Within r²SCAN+rVV10, CaN$_{2}$Cl$_{2}$ (C2/m) is found to have an effective mass of electrons of 1.64 mₑ.

Within r2SCAN, SrAl$_{2}$Ga$_{2}$S$_{7}$ (P-1) (remark: doubtful) is found to have an effective mass of electrons of 0.47 mₑ.